First-principles data

Crystal; System; Method; Remark; Result
Sn(NMe2)4 adsorbed on amorphous InGaZnO4 with 6.9 OH per nm²; molecularly adsorbed at 0.86 per nm²; r2SCAN+rVV10; "not checked against measurements; one small patch, and a learned potential made the glass; the surface is metastable, as it has a lower form; at best metastable, as a reacted form is lower in r2SCAN+rVV10"; adsorption energy (negative if bound) -2.52 eV
atomic Cl adsorbed on hydroxylated MgO(111), with 13.1 bridging OH per nm²; areal density of adsorbates: 1.09 nm⁻²; r2SCAN+rVV10; "not checked against measurements; the gap nearly closes, so it's sensitive to the cell and method"; "adsorption energy (negative if bound) -1.36 eV; adsorption energy (against half a free Cl2 molecule) -0.05 eV"